Calculated properties

formula & system & theory & remark & Bader charge of Mo (ground state) [e] & Bader charge of Mo (with the core hole, counting its charge) [e] \\
\hline
Mo(110), with half a layer of O in threefold hollows (2×1) & surface Mo atom (bonded to H, O and 10 Mo, and to Cl of the adsorbate; 1.1 Å below the adsorbate-free surface's top heavy atom) beside reacted HCl (split into Cl (on Mo) and H (on Mo)), coverage 0.89 per nm² & r2SCAN on r2SCAN+rVV10 geometries & other products may be lower & 0.64 & 0.18 \\